{"compound": "electron-impact fragmentation of GeBr3I gas into the cation GeBr3⁺ and the atomic anion I⁻", "method": "r2SCAN-D4//ωB97X-D3(BJ)", "remark": "not checked against measurements", "minimum energy thermochemically required for the reaction at 0 K [eV]": 7.51}
{"compound": "aqueous cleavage of the Si-O bond of Si(OH)3-OSi(OH)3 (a cluster model of SiO2) by water (helped by NH4⁺)", "system": "with 3 extra explicit water molecules and 1 M etchant, via an associative route", "method": "PBE0-D3(BJ)/SMD//B3LYP-D4", "remark": "this method missed its lab check; the change with temperature is unreliable", "log10 of the Eyring rate constant per bond (s⁻¹) at 80 °C and 1 M etchant": -0.8}
{"compound": "Si", "space_group": "#227", "system": "Si recoil, E_PKA = 15.7 eV, one run, T = 0 K, 144 atoms, CN = 4 (Si), initial velocity along [-1 -0.32 -0.49], 54° off the PKA→bonded neighbor vector, impact parameter b = 0.6 Å to Si 4.5 Å ahead", "method": "r2SCAN molecular dynamics", "time to peak potential energy [fs]": 89.0, "distance of the primary knock-on atom (PKA) from its initial position when the potential energy is highest [Å]": 3.85, "minimum Si–Si pair separation r_min attained in the simulation box [Å]": 1.89}
{"compound": "MoPt2", "space_group": "#71", "method": "HSE06", "remark": "not checked against measurements; the lattice has imaginary phonons at 295 K in one or more functionals", "(ρ₀λ)_a, constant mean free path [×10⁻¹⁶ Ω m²]": 5.15, "b-axis ρ₀λ figure of merit in the constant-mean-free-path approximation [×10⁻¹⁶ Ω m²]": 10.7, "c-axis ρ₀λ figure of merit in the constant-mean-free-path approximation [×10⁻¹⁶ Ω m²]": 16.5, "orientation-averaged ρ₀λ figure of merit in the constant-mean-free-path approximation [×10⁻¹⁶ Ω m²]": 8.62}
{"compound": "non-polar orthorhombic (Pbcn) Hf0.5Zr0.5O2 with Sc on 6.25% of the cation sites and F on 3.12% of the anion sites", "system": "stress-free, one quasi-random Hf15Zr15Sc2O62F2 cell", "method": "PBEsol", "remark": "not checked against measurements", "energy referenced to the polar Pca21 structure [meV per formula unit]": 90.4}
{"compound": "beta-Si3N4", "space_group": "#176", "system": "vacancy-Ge pair (V(N)–Ge(Si)), N site with 3 Si ligands, mean bond length 1.74 Å, net spin moment 0 μB when the charge is -1 and 1 μB when it is -2, metastable geometry at charge -1", "method": "HSE06", "remark": "such values missed their lab check", "spectral width of the emission at T = 0 K (h⁺ capture, initial q = -2) [eV]": 0.58}
{"compound": "gaseous InClI2", "system": "name: chlorodiiodoindium", "method": "r2SCAN-D4//ωB97X-D3(BJ)", "remark": "not checked against measurements", "vertical IP [eV]": 9.41, "IP_ad [eV]": 9.37, "adiabatic electron affinity EA_ad [eV]": 2.53}
{"compound": "α-cristobalite SiO2(101) surface with 2.4 OSi(CH3)3 and 2.4 OH groups per nm²", "system": "O atom (in C3H6O2; bonded to C, and to Si of the surface) of reacted EtCOOH (turned into C4H9O2 (with CH3 from the slab, on Si)), adsorption density 0.61 nm⁻²", "method": "r2SCAN+rVV10", "remark": "one of several forms of this termination; other products may be lower", "O-C bond distance [Å]": 1.42, "adsorbate–surface O–Si bond length [Å]": 1.64, "height h above the top non-H atom of the adsorbate-free slab [Å]": -1.2}
{"compound": "gas-phase dissociative electron attachment e⁻ + Mn(EtCp)2 → Mn(EtCp)⁻ + EtCp", "method": "r2SCAN-D4//ωB97X-D3(BJ)", "remark": "not checked against measurements; a ground state's spin is unsure", "minimum energy thermochemically required for the reaction at 0 K [eV]": 2.64}
{"compound": "bare Mo(110)", "system": "reaction CH3S* + H2 → MeSH + H* at a full inhibitor layer of methanethiol (bound by MeSH → CH3S* + ½ H2; 7.8 per nm²), 1.54 nm² cell", "method": "rev-vdW-DF2//r2SCAN+rVV10", "remark": "r2SCAN+rVV10 missed its lab check on layers' densities and losses", "reaction barrier from the adsorbed state [eV]": 1.03, "transition-state energy referenced to the reactants at infinite separation [eV]": 0.98, "E(adsorbed products) − E(separated reactants) [eV]": 0.84, "overall reaction energy, separated reactants to separated products [eV]": 1.26, "reaction energy between isolated reactants and isolated products, surface annealed [eV]": 0.77, "reaction energy for desorption of the gaseous product [eV]": 0.42}
{"compound": "wurtzite-structure (B4) CoO(0001) with 5.7 bridging OH per nm², standing in for the native oxide of cobalt", "system": "reaction [C6H5N]H* + HfCl4 → [C6H5N]HfCl3* + HCl at a full inhibitor layer of aniline (bound by aniline + OH* → C6H6N* + H2O; 3.6 per nm²), A = 1.40 nm² per cell", "method": "r2SCAN+rVV10", "remark": "not checked against measurements; other bonds change too", "overall reaction energy, separated reactants to separated products [eV]": 1.58}
{"compound": "Ru(0001) (clean surface)", "system": "reaction Hf(OtBu)4 → Hf(OtBu)3* + OtBu* (Hf(OtBu)4 = tetrakis(tert-butoxo)hafnium) at a full inhibitor layer of pyridine (bound by pyridine → pyridine*; 2.5 per nm²), less one molecule per cell,, 1.57 nm² periodic slab, gas held at 10 Pa", "method": "transition-state theory on r2SCAN+rVV10", "remark": "not checked against measurements; from a constrained structure, not a true saddle; with estimated vibrations", "log10 of the first-order pre-exponential factor for reaction of the adsorbed species in s⁻¹ at 250 °C": 13.1, "log10 of the forward rate constant from the adsorbed state (s⁻¹) at 250 °C": 3.7}
{"compound": "gaseous Se(OMe)2⁺", "system": "doublet, cation of: dimethoxoselenium", "method": "ωB97X-D3(BJ)", "net atomic charge of selenium in the Hirshfeld scheme [e]": 0.70, "least positive Hirshfeld partial charge on a methoxide ligand [e]": 0.14, "highest net Hirshfeld charge of any OCH3 ligand [e]": 0.15, "spin population (Hirshfeld) of the selenium atom": 0.63, "minimum Hirshfeld spin population on a single methoxide ligand": 0.17, "max. Hirshfeld spin population of one OCH3 group": 0.19}
{"compound": "amorphous InGaZnO4 (a-InGaZnO4)", "system": "O atom (bonded to 1 Ga and 2 Zn; to 2 Ga and 1 Zn without the defect; 2.40 Å from the defect) at an O vacancy (charge +2; the missing O was bonded to 1 In, 1 Ga and 2 Zn; nearest metals Zn at 2.2 Å, Zn at 2.4 Å, In at 2.4 Å, Ga at 3.0 Å and In at 3.6 Å)", "method": "HSE06 on r2SCAN geometries", "remark": "such values missed their lab check; a learned potential made the glass; includes a lasting rearrangement of the glass", "¹⁷O quadrupolar coupling constant C_Q [MHz]": 5.66}
{"compound": "amorphous HfO2 with 6.7 OH/nm²", "system": "reaction [C6H6N]* + Hf(MeCp)2Me2 → Me* + [C6H6N]Hf(MeCp)2Me (Hf(MeCp)2Me2 = dimethylbis(methylcyclopentadienyl)hafnium) at a full inhibitor layer of aniline (bound by aniline + OH* → C6H6N* + H2O; 4.2 per nm²), less one molecule per cell,, 1.19 nm² periodic slab, gas held at 10 Pa", "method": "transition-state theory on r2SCAN+rVV10", "remark": "not checked against measurements; one patch of a glass that a learned potential made; with estimated vibrations", "Arrhenius activation energy for desorption of the gaseous product at 250 °C [eV]": 1.12, "log10 of the frequency factor for desorption of the gaseous product in s⁻¹ at 250 °C": 19.9, "log10 of the first-order rate constant for desorption of the gaseous product in s⁻¹ at 250 °C": 9.0}
{"compound": "amorphous InGaZnO_x (In/Ga/Zn molar ratio 3/1/2)", "system": "In atom (bonded to 6 O; 2.63 Å from the defect) at interstitial H (charge +1; as a hydroxyl; nearest metals Ga at 2.4 Å, In at 2.6 Å, In at 2.6 Å, Zn at 2.7 Å and In at 2.8 Å)", "method": "r2SCAN", "remark": "such values missed their lab check, which had only other elements; a learned potential made the glass", "C_Q (e²qQ/h) of ¹¹⁵In [MHz]": -138, "electric-field-gradient (EFG) asymmetry η": 0.47}
{"compound": "VH⁻ formation by electron attachment to gas-phase VH2 with loss of a neutral hydrogen atom", "method": "B2GP-PLYP-D3(BJ)//ωB97X-D3(BJ)", "remark": "not checked against measurements", "minimum energy thermochemically required for the reaction at 0 K [eV]": 1.91}
{"compound": "amorphous InGaZnO_x (In/Ga/Zn molar ratio 1/4/1)", "system": "In atom (with a share of the trapped electrons; neighbours O at 2.11, 2.14, 2.15, 2.31 and 2.51 Å; nearest metal In at 2.92 Å; 2.91 Å from the defect) at interstitial H (charge -1; as a hydroxyl; nearest metals Ga at 2.4 Å, Zn at 2.6 Å, In at 2.8 Å, In at 2.9 Å and Ga at 3.2 Å)", "method": "HSE06 on r2SCAN geometries", "remark": "such values missed their lab check, which had only other elements; a learned potential made the glass; metals trap two of the electrons, and in HSE06 such forms are almost never as stable as charge +1", "C_Q (e²qQ/h) of ¹¹⁵In [MHz]": 329, "electric-field-gradient (EFG) asymmetry η": 0.27}
{"compound": "Cl/Ag(100) with 0.8 Cl atoms nm⁻² adsorbed on the originally clean surface", "system": "removal of one surface atom as Ag(g), surface area of 1.33 nm² per cell", "method": "r2SCAN+rVV10", "remark": "not checked against measurements; an upper bound", "removal energy at the easiest site found, with any ligands taken from the surface [eV]": 3.57}
{"compound": "N/IrAl(110) adlayer system with atomic N on the mixed Al/Ir termination", "system": "in-plane cell area 1.02 nm²", "method": "RPBE//rev-vdW-DF2", "remark": "not checked against measurements; the surface itself rearranges", "mean energy of formation per adsorbate from N2(g) at 5.9 per nm² [eV]": 0.69, "mean energy of formation per adsorbate from N2(g) at 11.7 per nm² [eV]": 0.83}
{"compound": "gas-phase reaction TiHCl3 → TiCl2 + HCl", "method": "transition-state theory on ωB97M(2)//PBE0-D3(BJ)", "remark": "not checked against measurements; the products need a change of spin", "log10 k∞ (s⁻¹) at 200 °C": -11.1, "log10 k∞ (s⁻¹) at 300 °C": -6.7, "log10 k∞ (s⁻¹) at 400 °C": -3.6}
{"compound": "N-for-O substitution in amorphous In-Ga oxide with 1 In to every 2 Ga", "system": "at an O site originally bonded to Ga at 1.85 Å, In at 2.12 Å, In at 2.19 Å, Ga at 2.21 Å, Fermi level at the conduction band minimum, against ½N2 and ½O2", "method": "r2SCAN", "remark": "a learned potential made the glass; not checked against measurements, and a related check on crystals missed; one site in one model", "formation energy in charge state +1 [eV]": 5.51, "formation energy in charge state -1 [eV]": 3.10}
{"compound": "gas-phase dissociation SiH(NMe2) → Si(NMe2) + H", "method": "PBE0-D3(BJ)//ωB97X-D3(BJ)", "remark": "not checked against measurements", "energy required to break the bond at T = 0 K [eV]": 3.05}
{"compound": "HfZrO4", "space_group": "Pc", "system": "vacancy of O next to interstitial H, polar orthorhombic phase, Hf and Zr in alternate (001) planes, charge -1, on the O site with 2 Hf at 2.13 to 2.25 Å and 2 Zr at 2.13 to 2.26 Å, atom: O with 1 Hf at 2.10 Å and 2 Zr at 2.14 to 2.15 Å, 4.2 Å from the defect", "method": "PBEsol ΔSCF on r2SCAN geometries", "remark": "such values missed their lab check", "ΔEB(O 1s) relative to the same site in the perfect lattice [eV]": -0.40, "O 1s binding energy minus its site-averaged value in the defect-free lattice [eV]": -0.62}